- (11-20) rhombohedral AuAgI<sub>2</sub> surface [R3m, rhombohedral], 4.6 Å thick layer: DFT (PBEsol) surface formation energy 0.1 J/m²
- (100) D0a NbNi<sub>3</sub> surface, 8.4 Å thick layer: r2SCAN+rVV10 (remark: doubtful: it includes the strain energy of another functional's geometry) surface formation energy 2.7 J/m²
- (110) cubic IrCoAl<sub>2</sub> surface [Fm-3m, cubic], 16.5 Å thick layer: RPBE (remark: doubtful: it includes the strain energy of another functional's geometry) surface formation energy 1.7 J/m²
- (10-10) hexagonal Li<sub>3</sub>P surface [P6<sub>3</sub>/mmc, hexagonal], 3.6 Å thick layer: MACE-MPA-0+D3(BJ) (machine-learned potential) surface formation energy 1.4 J/m²
- orthorhombic MgSiN2 [Pna21], (010) surface, 16.2 Å film: vdW-DF2 (remark: doubtful: it includes the strain energy of another functional's geometry) surface formation energy 2.0 J/m²
- (001) monoclinic CdSb<sub>4</sub> surface [P2<sub>1</sub>/c, monoclinic], 13.6 Å thick layer: PET-OMat-S (machine-learned potential) surface formation energy 0.3 J/m²
- (100) orthorhombic Ag<sub>2</sub>CuSn surface [Pmn2<sub>1</sub>, orthorhombic], 4.6 Å thick layer: DFT (PBEsol) surface formation energy 0.8 J/m²
- (100) tetragonal SnSb surface [P4/mmm, tetragonal], 12.4 Å thick layer: DFT (PBE) surface formation energy 0.4 J/m²
- Al4P3As [R3m], (11-20) surface, 7.9 Å film: PBE+D3 (remark: doubtful: it includes the strain energy of another functional's geometry) surface formation energy 1.0 J/m²
- ZrCuSiAs [P4/nmm], (100) surface, 5.5 Å film: DFT (PBE) (remark: doubtful: it includes the strain energy of another functional's geometry) surface formation energy 1.6 J/m²
- (100) tetragonal Sr<sub>2</sub>TiSnO<sub>6</sub> surface [I4/m, tetragonal], 8.4 Å thick layer: SevenNet-0+D3(BJ) (machine-learned potential) surface formation energy 1.3 J/m²
- (11-20) hexagonal Cu<sub>2</sub>SnBi surface [P-6m2, hexagonal], 4.2 Å thick layer: optB88-vdW surface formation energy 0.8 J/m²
- (10-10) rhombohedral CoNi surface [R-3m, rhombohedral], 4.9 Å thick layer: SevenNet-0 (machine-learned potential) surface formation energy 2.3 J/m²
- (11-20) rhombohedral ordered In<sub>0.4</sub>Ga<sub>0.6</sub>P surface [R3m, rhombohedral], 7.9 Å thick layer: PET-OMAD-S+D3(BJ) (machine-learned potential) surface formation energy 1.0 J/m²
- (100) tetragonal PtPdSi surface [I-4m2, tetragonal], 4.1 Å thick layer: DFT (PBE) (remark: doubtful) surface formation energy 1.3 J/m²
- (001) orthorhombic LiMgN surface, 5.0 Å thick layer: MACE-MPA-0 (machine-learned potential) surface formation energy 1.7 J/m²